First-principles data

We ran PBEsol on the band of the bend of CH bonded to two C and Hf (mixed with the C-C stretch of CH bonded to two C and Hf; the 4th highest in wavenumber of 6 such; 2 modes per cell) at the reacting site after the step O-Hf(C5H5)(NMe2)2* → O-HfH(C5H5)(NMe2)* + MeN=CH2 (earlier: HfCp(NMe2)3 binds at O-H and loses NMe2 as HNMe2) on α-cristobalite SiO2(101) with 4.9 single silanols per nm² (1.6 nm² cell) (remark: such values missed their lab check in r2SCAN+rVV10; the product may have lower forms) and found that its intensity-weighted band center in the harmonic approximation is 1000 cm⁻¹.
When N on O's site in amorphous In-Ga-Zn oxide (In:Ga:Zn = 1:2:1) (at an O site originally bonded to Ga at 1.85 Å, Zn at 1.94 Å, In at 2.27 Å) is calculated with HSE06 (relaxed in HSE06) (remark: a learned potential made the glass; not checked against measurements, and a related check on crystals missed; the RPA puts such levels lower in energy; one site in one model), the Ec − ε(1−/1+) is 1.11 eV.
When the reaction O-MoF5* + H2O → O-MoF4(OH)* + HF (co-reactant's ligand exchange; following O-H* + MoF6 → O-MoF5* + HF; the grafted Mo is bonded to one O of the surface) on hydroxylated (0001) surface of α-Al2O3 with a bridging OH density of 15.3 nm⁻² (1.37 nm² surface cell) is calculated with HSE06-D3(BJ)//r²SCAN+rVV10 (remark: not checked against measurements; other bonds change too), the reaction energy with both reactants and products at infinite separation is -0.57 eV and the energy needed to release the adsorbed product into the gas phase is 0.02 eV.
We ran r²SCAN+rVV10 on SiCl4 adsorbed on GaAs(100)-(2×2), ending in As-S pairs (not dissociated, surface concentration 0.78E14 cm-2) and found that its q_ads (Bader, net) is -0.02 e and its E_vac(after adsorption) − E_vac(before adsorption) is -0.22 eV.
We ran LAK on r²SCAN geometries on a Ga atom (bonded to 4 O; 3.01 Å from the defect) at interstitial H (charge -1; as H on metal; nearest metals In at 1.9 Å, In at 2.0 Å, Ga at 2.8 Å, Ga at 3.0 Å and In at 3.3 Å) in amorphous In-Ga-Zn-O (In:Ga:Zn = 2:2:1) (remark: such values missed their lab check; a learned potential made the glass; usually not the lowest form at this charge) and found that its NQCC C_Q for Ga-71 is 14.2 MHz.
We ran rev-vdW-DF2 on SiH2Cl2* on Si-terminated HfSi(210) (cell axes b < c < a) (remark: this method missed its lab check) and found that its Ead (negative = bound) is -1.74 eV and its formation energy relative to HCl(g), SiH4(g) and H2(g) is -3.33 eV.
We ran RPBE on an isolated Co adatom on Ru(0001) (remark: the same calculation in r2SCAN+rVV10 missed its lab check on barriers) and found that its surface migration energy by the hopping mechanism, easiest direction is 0.250 eV.
We ran r²SCAN+rVV10 on a shorted capacitor of polar (Pca21) Hf0.5Zr0.5O2 (001) between Ti-ended TiN(111) electrodes (8 cation planes thick, ordered alloy, rock-salt TiN strained to fit the film, abrupt single-domain model, polarization counted from cubic fluorite, with 1/2 N added for each outermost cation at its top interface, polarized away from the top interface, planes counted from the interface that the polarization points away from) (remark: not checked against measurements; the film became distorted at an interface) and found that its avg. cation Bader charge, cation plane no. 1 is 2.51 e, its avg. cation Bader charge, cation plane no. 2 is 2.67 e, its avg. cation Bader charge, cation plane no. 3 is 2.67 e, its avg. cation Bader charge, cation plane no. 4 is 2.67 e, its avg. cation Bader charge, cation plane no. 5 is 2.67 e and its avg. cation Bader charge, cation plane no. 6 is 2.64 e.
We ran PBE0-D3(BJ)//ωB97X-D3(BJ) on the gas-phase ion-pair formation e⁻ + SiH3(dmae) → SiH2(dmae)⁺ + H⁻ + e⁻ (dmae: 2-dimethylaminoethoxo) (remark: not checked against measurements) and found that its Eth (thermochemical, 0 K) is 7.55 eV.
When H2O adsorbed on a full inhibitor layer of methanethiol (bound by MeSH → CH3S* + ½ H2; 6.1 per nm²) on pristine Cu(111) (1.48 nm² supercell) is calculated with optB88-vdW//r²SCAN+rVV10 (remark: r2SCAN+rVV10 missed its lab check on layers' densities and losses), the ΔE_ads for the molecularly adsorbed state (negative = stable) is -0.28 eV.
We ran rev-vdW-DF2 on r²SCAN+rVV10 geometries on one Cu atom adsorbed on a freestanding 1H-MoS2 monolayer bearing one upper-surface V_S, at 4% biaxial tension (remark: not checked against measurements; the top is a crossing of two electronic states; from below, a trap on the path costs more to leave) and found that its top-to-bottom penetration barrier (Eb) from the as-landed adsorbed state is 2.86 eV and its Ea for penetration of the sheet from below, from the landing site is 1.74 eV.
When the gas-phase reaction Ti(N(CH3)2)2Cl2 → Ti(N(CH3)2)2Cl + Cl is calculated with r²SCAN-D4//PBE0-D3(BJ) (remark: not checked against measurements), the molar enthalpy of reaction at 298 K is 461.6 kJ/mol.
We ran r2SCAN on substitutional magnesium on an titanium site in a-Ti42C17N41 (averaged over sites) (remark: not checked against measurements; a learned potential made the glass) and found that its ΔE_sub, reference: bulk Mg, bulk Ti is 2.03 eV.
We ran r²SCAN+rVV10 on the reaction H(g) → H(surface) on initially clean Ir(100) after adsorption of 0.9 H atoms per nm² (1.18 nm² surface cell) (remark: this method missed its lab check) and found that its mean reaction energy between zero coverage and this coverage is -3.12 eV.
When one B atom captured by the Ti monovacancy in TiAl (P4/mmm) (B uptake from B2H6 with H2 evolution, at a site bordered by 4 Ti and 8 Al, counting the cost of creating the vacancy by moving one Ti to its elemental phase) is calculated with r2SCAN (remark: not checked against measurements; run without spin, though r2SCAN would give the crystal moments; it has a very soft mode at the vacancy, so its vibrations are rough), the ZPE-corrected solution energy is 1.64 eV.
We ran r²SCAN+rVV10 on a neutral C atom on Si's site in clean Si(001)-2×1, strained by −3.0% in its plane (2.22 nm² supercell) (remark: includes a rearrangement of the surface; its k-points omit Γ, so the gap may be too wide) and found that its highest occupied level of the slab (with C in the third atomic layer (under a dimer row), relative to vacuum) is -5.27 eV, its lowest unoccupied level of the slab (with C in the third atomic layer (under a dimer row), relative to vacuum) is -4.57 eV, its highest occupied level of the slab (with C in the ninth atomic layer, relative to vacuum) is -5.28 eV and its lowest unoccupied level of the slab (with C in the ninth atomic layer, relative to vacuum) is -4.60 eV.